Simulation summary

Crystal; System; Functional; max. bond angle Cl-W-O [°]; Oxygen–tungsten–oxygen angle [°]
gaseous WOCl4(thf)⁻; doublet, anion of: tetrachlorooxo(tetrahydrofuran)tungsten; ωB97X-D3(BJ); 100; 180